Q: What does DFT (LDA) give for Zn2Ti3O8 (0001) [#166] (9.4 Å thin film)?
A: The electron affinity (EA) is 4.7 eV.